First-principles data

1. Pt₃ZnO₆ (Cmmm): PBE lattice parameter a 7.183 Å, b-axis lattice constant 10.03 Å, unit cell dimension c 3.212 Å
2. AgAl (R-3m): PBE lattice parameter a 2.963 Å, unit cell dimension c 13.38 Å, ρ 6.603 g/cm³, mean distance to the closest neighbouring atom 2.811 Å, minimum interatomic distance 2.811 Å
3. TiZr₂N₃ (P3̄m1): PBE lattice parameter a 3.175 Å, unit cell dimension c 7.732 Å
4. indium(III) nitride, (110)-oriented slab, ca. 8 Å thick: PBEsol lattice parameter a 3.290 Å, b-axis lattice constant 4.653 Å, mean distance to the closest neighbouring atom 2.260 Å, distance between the outermost atomic planes 6.513 Å
5. C15 NbCr₂ (Fd3̄m), Mo_Cr, substitution level 1/16: PBEsol lattice parameter a 6.904 Å, average distance from the impurity site to the 6 nearest atoms 2.497 Å, relative change in volume per atom 1.499 %
6. copper(I) oxide (Pn3̄m), Zn_Cu, substitution level 1/16: PBEsol lattice parameter a 4.254 Å, average distance from the impurity site to the 2 nearest atoms 1.980 Å, relative change in volume per atom 0.652 %
7. Mg2HgZnTe4 (R3m): PBE lattice parameter a 4.568 Å, unit cell dimension c 44.88 Å, ρ 5.068 g/cm³, mean distance to the closest neighbouring atom 2.777 Å, minimum interatomic distance 2.691 Å
8. hP12-tungsten diboride, C_B (site 2 of 3), substitution level 1/32: PBE lattice parameter a 3.008 Å, unit cell dimension c 14.13 Å, average distance from the impurity site to the 3 nearest atoms 1.689 Å, relative change in volume per atom -0.256 %